{"formula": "K2Hf3Pd9As3P4", "sg": "P21/m", "xc": "r2SCAN+rVV10", "ΔEf [eV atom⁻¹]": -0.8}
{"formula": "Na2MnPt9Si5", "sg": "C2", "xc": "r2SCAN", "ΔEf [eV atom⁻¹]": -0.7}